Simulation summary

compound  symmetry  theory  result
ZrTa2C3  Immm  DFT (LDA)  density of states N(E) averaged over approximately E$_{F}$ ± 0.4 eV 0.295 states/eV per atom
Al2PAs  R3m  r2SCAN+D3(BJ)  theoretical bandgap energy 1.72 eV